DFT results

With r2SCAN, we obtain for an additional F atom in a-Ru$_{50}$Ta$_{50}$ (in one cell, at the highest saddle of the easiest endless path, with nearby atoms Ta 2.08, Ta 2.08, Ta 2.17, Ta 2.57, Ta 2.63 Å away) (remark: a learned potential made the glass) a partial charge on fluorine from Bader analysis of -0.85 e, an approximate partial volume of F of 9.9 Å^3 and a max. host atom displacement (Ta moves most) of 0.77 angstrom.
Calculations on an F atom (bonded to Zn and In of the surface) of reacted HF (split into F (on In and Zn) and H (on O)) on bare a-InGaZnO$_4$ (surface coverage 0.86 nm⁻²) with r2SCAN on r2SCAN+rVV10 geometries (remark: one small patch, and a learned potential made the glass; other products may be lower) yield a net Bader charge of the fluorine atom in the ground state of -0.79 e, a Bader charge on F in the core-hole state, including the charge of the hole of -0.07 e and an increase in the adsorbate's Bader electron population with the core hole (an overestimate of the charge transfer) of 0.27.